Mg2La4HgSn [Pmmm, #47] | DFT-r2SCAN | heat of formation: -0.44 eV per atom
Ti5N [C2/c] | DFT-r2SCAN | N–neighbour distance averaged over the 6 closest atoms: 2.063 Å
V2Te3 [R-3c, #167], neutral vanadium self-interstitial, Te-rich case, periodic cell with 30 atoms | MACE-MPA-0 (machine-learned potential) | defect formation energy: 0.82 eV
HfPdIn [P31m], Hg substituting for In, 1 in 9 | PET-MAD-S 1.6 (machine-learned potential) | ΔE_sub: 0.36 eV